At the r²SCAN ΔSCF on r²SCAN+rVV10 geometries level, a surface Si atom (bonded to 3 N, and to O of the adsorbate; 0.3 Å below the adsorbate-free surface's top heavy atom; Si-N 1.62 to 1.80 Å, Si-adsorbate O 1.71 Å) beside intact adsorbed Mo(CO)6 on clean (0001) surface of β-Si₃N₄ (adsorbate coverage of 0.67 per nm²) (remark: its lab check passed, but had no case like this; the surface is metastable, as it has a lower form; at best metastable, as a reacted form is lower) shows a BE(Si 2p3/2) relative to E_vac of the surface prior to adsorption (single-line experimental calibration) of 106.76 eV, a ΔE_B(Si 2p3/2) relative to the substrate line of -0.05 eV, an initial-state part of BE(Si 2p3/2) − BE(substrate Si 2p3/2) of -0.13 eV and a final-state term of ΔE_B(Si 2p3/2) relative to the substrate peak of 0.08 eV.